Calculated properties

According to r2SCANh, C27 Si26 Sn1 [F-43m] has a computed band gap with SOC of 2.24 eV, a crystal density of 3.45 g/cm³ and a ΔE vs. competing phases of 48 meV/atom.